DFT results

* AgBC4P4 in P-43m: r2SCAN meta-GGA (remark: doubtful) harmonic average of the effective mass of holes over crystal directions 2.209 m0
* AlBaInTe4 in P4/nbm: PET-MAD-S 1.6+D3(BJ) (machine-learned potential) polycrystalline shear modulus in the Voigt-Reuss-Hill approximation 13.46 GPa, polycrystalline Young's modulus (Hill) 33.95 GPa, elastic constant C11 38.13 GPa, elastic constant C12 15.35 GPa, elastic constant C13 13.79 GPa, elastic constant C33 52.96 GPa
* Al2Co5Ti3 in P4/mmm, (110)-oriented surface, 6.2 Å thick film: r2SCAN+rVV10 (remark: doubtful) average DOS within approximately ±0.2 eV of the Fermi level 0.603 states/eV per atom, spin polarization near EF -20.64 %, largest local magnetic moment (spin contribution) 1.371 μB
* YHOSe in P21/m, (100) surface, 15.4 Å film: HISS calculated minimum direct band gap 4.029 eV
* 2H beta-GaSe, Pd-on-Ga substitution, site fraction 1/16: PBEsol+DMFT largest persistent d-electron local moment in the paramagnet 0.079 μB, maximum short-time (τ = 0) d-shell moment 0.717 μB
* Ga3Rh in P4_2/mnm, (100)-oriented surface, 9.7 Å thick film: HSE06 hybrid DFT work function 4.4 eV
* CuGaZr in F-43m, (110)-oriented surface, 6.3 Å thick film: GGA-PBEsol average DOS within approximately ±0.2 eV of the Fermi level 0.851 states/eV per atom
* C5MoSi2Ta2 in P3m1, neutral Si vacancy (site 2 of 2), 40-atom supercell, elemental reference states: WC (remark: doubtful: it includes the strain energy of another functional's geometry) ΔEf 4.6 eV
* CuInMg2S4 in I-42m: GGA-PBEsol elastic constant C13 57.03 GPa, elastic constant C33 82.55 GPa, elastic constant C44 30.19 GPa, Poisson's ratio from the Hill-averaged bulk and shear moduli 0.354, vL (polycrystal) 5.254 km s⁻¹, S-wave velocity of the polycrystalline material 2.496 km s⁻¹
* In8As3Sb5 in P-1, Te substituting for Sb (site 3 of 3), 10% Te: r2SCAN meta-GGA average DOS within approximately ±0.4 eV of the Fermi level 0.490 states/eV per atom
* tetragonal O3SrTi in I4/mcm, vanadium-on-Sr substitution, site fraction 1/8: vdW-DF net spin magnetic moment per cell 3 μB
* In in P6_3/m, (10-11)-oriented surface, 8.2 Å thick film: GGA-PBEsol average DOS within approximately ±0.2 eV of the Fermi level 0.418 states/eV per atom
* CoCuMn2Se4 in P-42m: GGA-PBEsol (remark: doubtful) mean atomic volume 21 Å3/atom
* ZnHfO3 in R-3: rMS-RPBEl heat of formation -2.4 eV/atom
* N9W8Zn in R3m, near configuration: r2SCAN meta-GGA unit-cell edge length a 8.581 Å, c-axis lattice parameter 17.19 Å, shortest Zn···Zn pair distance d_min 2.553 Å
* Ni6CuAl5 in C2/m, Ga substituting for Ni (next to 7 Al, 1 Cu and 6 Ni), 1 in 12: r2SCAN+rVV10 (remark: doubtful) substitutional energy 1.2 eV
* GeMnO5Y in P-1, In-on-Ge substitution, site fraction 1/4: SOGGA11 (remark: doubtful: it includes the strain energy of another functional's geometry) substitutional energy 1.6 eV
* TiTaW2 in F-43m, neutral W vacancy (next to 4 Ta and 4 W), 32-atom cell, from the pure elements: BEEF-vdW (remark: doubtful: it includes the strain energy of another functional's geometry) ΔEf 3.5 eV
* Al3Co2Fe in P4/mmm, (101)-oriented surface, 10.7 Å thick film: GGA-PBEsol surface energy 2.8 J/m2
* YScGa, (100) film, about 8 Å thick (on the ordered crystal's own axes), with Cd for the outermost Ga: HSE06 hybrid DFT average DOS within approximately ±0.2 eV of the Fermi level 0.953 states/eV per atom
* Au2Cu in I4/mmm, (001)-oriented surface, 5.5 Å thick film: EAM (force field) surface energy 1.1 J/m2
* C5Ta2Zr4 in C2/m: r2SCAN meta-GGA unit-cell edge length a 5.711 Å, cell parameter along the b axis 9.750 Å, c-axis lattice parameter 5.691 Å
* Ga3InK4S8 in P1: r2SCAN meta-GGA heat of formation -1.2 eV/atom
* L12 Al3Ti in Pm-3m: MGGAC average DOS within approximately ±0.4 eV of the Fermi level 0.496 states/eV per atom
* CaFe2PSi in I4mm, (100)-oriented surface, 7.7 Å thick film: MGGAC average DOS within approximately ±0.2 eV of the Fermi level 0.473 states/eV per atom, spin polarization near EF -18.85 %, largest local magnetic moment (spin contribution) 2.624 μB
* CaO5Si2 in P-1, Sb-on-Si substitution (site 5 of 5), site fraction 1/8: r2SCAN meta-GGA substitutional energy 7.3 eV
* Ni2S3Se, Te-on-Se substitution in a sheet, site fraction 1/6: HISS (remark: doubtful) electron affinity (EA) 5.0 eV
* MoO6W in Pm, 2D form, 2 layers thick: r2SCAN+rVV10 cleaving energy 0.5 J/m2
* Co8CuNiPd in Cm: EAM (force field) polycrystalline shear modulus in the Voigt-Reuss-Hill approximation 58.09 GPa, polycrystalline Young's modulus (Hill) 156.2 GPa, largest normal-mode wavenumber at the simulation cell's Brillouin-zone center 288.4 cm^-1, energy relative to the composition-weighted average of Pd2Co8Ni and Cu2Co8Ni in their C2/m forms 0.054 meV/atom, Poisson's ratio from the Hill-averaged bulk and shear moduli 0.345, vL (polycrystal) 5.185 km s⁻¹
* Ag2AlF6Na in R-3, neutral H interstitial, periodic cell with 30 atoms: DD-r2SCANH (remark: doubtful) calculated largest energy gap near the Fermi level 4.103 eV
* HgZnTe2 in Pna21, (100) surface, 7.7 Å film: vdW-DF-C09 electron affinity (EA) 3.9 eV
* CuGe2PtSr in I-4m2: r2SCAN meta-GGA average DOS within approximately ±0.2 eV of the Fermi level 0.458 states/eV per atom